Zr6AlC [R-3] | MACE-MPA-0 (machine-learned potential) | bulk modulus: 94 GPa
CuCdScS₃ [Cm] | HISS (remark: doubtful) | hole mass (harmonic mean over directions): 0.785 m_e